With r2SCAN+rVV10, we obtain for a shorted capacitor of wurtzite GaN (0001) between NiO2-ended LaNiO3(001) electrodes (8 cation planes thick, cubic perovskite LaNiO3 strained to fit the film, single domain, at the interface that the polarization points away from) (remark: not checked against measurements; an electrode reconstructed; an interface reacted) an areal density of contacts from the film's N to the electrode's Ni of 11.4 per nm², a shortest length of contacts from the film's N to the electrode's Ni of 1.75 Å, a mean length of contacts from the film's N to the electrode's Ni of 1.86 Å, an areal density of contacts from the film's Ga to the electrode's O of 22.8 per nm², a shortest length of contacts from the film's Ga to the electrode's O of 1.87 Å and a mean length of contacts from the film's Ga to the electrode's O of 1.92 Å.